DFT results

Crystal & Symmetry & System & Theory & Remark & Result \\
\hline
interstitial H near the Al2O3/GaN(0001) interface & - & N-face (000-1) GaN/Al2O3 interface 2, 0.8 Å on the GaN side, bonded to 1 N in charge state +1, to 3 Al in charge state -1 & hybrid DFT (HSE06) & one site in one model; its depth differs with its charge; this method missed its lab check; includes rebonding & total mass-weighted displacement, +1/-1 6.8 amu^½ Å \\
Si2ON2 & Cmc21 & P on Si's site, with the pure elements as reservoirs & r2SCAN with HSE06 band edges & not checked against measurements & formation energy ΔEf with the Fermi level at the center of the bandgap 3.04 eV; energetically most favorable charge state, Fermi level halfway between VBM and CBM 1 e \\
isolated Rh adatom on Rh(111) carrying one O atom per four surface atoms & - & - & RPBE & not checked against measurements; the added element's arrangement is assumed & minimum activation energy for surface diffusion by hopping 0.419 eV \\
NH2/NH-terminated β-Si3N4(0001) (6.0 NH2/nm², 6.0 NH/nm²) & - & etch step (*N)2SnF2 + HF(g) → (*N)SnF3···*NH (HF adding across the Sn-N back bond; once the site has reacted with 1 HF; Sn in place of the reacting Si atom; the site also has a dative bond to *NH2), A_cell = 1.50 nm² & HSE06-D3(BJ)//r2SCAN+rVV10 & - & calculated electronic gap of the starting thin slab model, counting surface states 4.42 eV; E_HOMO (slab, before reaction, vs. vacuum) -5.31 eV; E_LUMO − E_vac of the slab before reaction -0.89 eV; calculated thin-slab band gap including surface states at the transition state 4.58 eV; calculated band gap of the thin slab with adsorbed products, including surface states 4.61 eV \\
P substituting for Al at the coincidence interface of NiAl(110) with O-terminated α-quartz SiO2(0001) & - & one solute atom per 1.74 nm², matched at 15:8 surface cells, rotated by 30°, SiO2 strained by 2.9% and 0.8% & RPBE & the same calculation in r2SCAN missed its lab check; an idealized interface, with no sites tried inside the SiO2; the partner has distorted; the conductor would break within itself first; the fracture surfaces are metastable; the bare oxygen-rich face may have a lower form & change in Griffith work of interfacial separation per solute atom (Rice-Wang, negative if embrittling), solute on the NiAl fracture surface -1.09 eV \\
gaseous Ge(OH)⁻ & - & triplet, anion of: hydroxogermanium & ωB97X-D3(BJ) & - & Ge–O distance 1.896 angstrom \\
elementary step NH3* + * → NH2* + H* on Al3Ta(110) with Al termination & - & - & harmonic transition-state theory on r2SCAN+rVV10//rev-vdW-DF2 & the same calculation in rev-vdW-DF2 missed its lab check on barriers & log10 k_fwd (s⁻¹) at 200 °C 0.9; log10 k_fwd (s⁻¹) at 300 °C 2.9; log10 k_fwd (s⁻¹) at 400 °C 4.3; log₁₀ of the surface reaction probability per collision from the gas phase at 300 °C -4.4 \\
an antiparallel bilayer of HfSe2 in AbC AcB stacking & - & under a vertical pressure of 1 GPa, sites lettered from the bottom, anions in capitals & optB86b-vdW & not checked against measurements & absolute VBM position (referenced to the vacuum above) -5.531 eV; E_CBM w.r.t. the vacuum above the top surface -5.128 eV \\
Ni2LaSi & R-3m, #166 & r2SCAN-relaxed structure & hybrid DFT (HSE06) & - & specific Sharvin conductance, (0001) plane 0.368 ×10¹⁵ S/m²; specific Sharvin conductance, (10-10) plane 0.734 ×10¹⁵ S/m²; specific Sharvin conductance, (11-20) plane 0.717 ×10¹⁵ S/m²; specific Sharvin conductance, (10-11) plane 0.734 ×10¹⁵ S/m² \\
reaction Ti(N(CH3)2)2Cl* → Ti(N(CH3)2)2* + Cl* on N/Ti-terminated TiN(100) & - & - & optB88-vdW//rev-vdW-DF2 & this method puts whole depositions too far uphill & energy change of the surface reaction, each species adsorbed on its own 0.72 eV \\
Si–O bond cleavage in Si(OSiH3)2(OH)-OSiH3 (a cluster model of SiO2) by H2PO4⁻ in aqueous solution & - & plus 3 explicit H2O, etchant conc. 1 M, proceeding associatively & LC-ωPBE-D3(BJ)/SMD//B3LYP-D4 & this method missed its lab check; the change with temperature is unreliable & log10(k_Eyring/s⁻¹) per bond at 80 °C with 1 mol/L etchant 2.9; log10(k_Eyring/s⁻¹) per bond at 160 °C with 1 mol/L etchant 2.7 \\
gas-phase reaction HfF4(thf) → HfF4 + THF & - & thf: tetrahydrofuran & PBE0-D3(BJ) & not checked against measurements & bond dissociation enthalpy at 298 K 89.5 kJ/mol; entropy of reaction, ΔS_rxn (T = 298 K, P = 1 bar) 142 J/(mol K) \\
cleavage of adsorbed SiBr2Cl into adsorbed SiBrCl and one Br adatom on the Si-terminated (021) face of TiSi2 in the C49 structure (lattice constants ordered a < c < b) & - & - & rev-vdW-DF2 & - & r(Si···Br) of the scissile bond in the transition structure 3.44 angstrom; ν_imag of the transition state (magnitude, slab frozen) 88 cm^-1; q_Bader(ads) at the TS -0.85 e; ZPE(TS) − ZPE(reactant state) -0.02 eV \\
amorphous GeO2 & - & reaction Ge-O + H2 → Ge-H + H-O of one molecule with one Ge-O bond, at one 1.75 Å bond picked as typical, with the attacked Ge bonded to 4 O, and the leaving O to 2 Ge at an angle of 132° to the bond & PBE0-D3(BJ) on r2SCAN+rVV10 geometries & a learned potential made the glass; reducing the cations instead may be far more favourable & calculated E_LUMO − E_HOMO at Γ for the TS cell 5.16 eV; calculated Γ–Γ gap of the periodic cell in the product configuration 5.48 eV \\
(110) surface of silicon with every outermost atom terminated by a single hydrogen atom & - & etch step (*Si)(*SiH)SiCl2 → the surface without it + SiCl2(g) (SiCl2 leaving; once the site has reacted with 1 HCl), A_cell = 1.25 nm² & transition-state theory on rev-vdW-DF2//r2SCAN+rVV10 & r2SCAN+rVV10 missed its lab check on barriers & log₁₀ k at 25 °C (barrier crossing, k in s⁻¹) -8.9; log₁₀ k at 250 °C (barrier crossing, k in s⁻¹) 1.0; log₁₀ k at 600 °C (barrier crossing, k in s⁻¹) 6.2 \\
a free-standing (010) film of 12 cation layers cut from monoclinic (P21/c) ZrO2 & - & bare & r2SCAN+rVV10 & not checked against measurements & surface stress fxx (x along the 5.13 Å cell edge, tensile > 0) 0.96 N/m; in-plane surface stress normal to the 5.13 Å lattice vector (positive = tensile) 4.44 N/m; magnitude of the surface shear stress along the 5.13 Å cell edge 0.47 N/m \\